Simulation summary

With PBEsol, we obtain for Fe_Ir in ullmannite-type IrSbSe (on 1 of 8 sublattice sites) a substitution energy E_sub of 1.10 eV.

Calculations on Fe2CuCo2Pt4 (space group C2/m, monoclinic) with PBEsol+DMFT yield a largest lasting magnetic moment of any d shell in the paramagnetic regime of 2.544 μB and a largest equal-time local magnetic moment of any d shell of 2.793 μB.

With r²SCAN, we obtain for the (0001) surface of IrAl3 (space group P63/mmc) (11.6 Å film) a work function φ of 3.68 eV.

With PET-MAD-S 1.6+D3(BJ) (machine-learned potential), we obtain for LaOAt (space group P4/nmm, tetragonal) a C44 of 17.69 GPa and a Poisson's ratio from the Hill-averaged bulk and shear moduli of 0.208.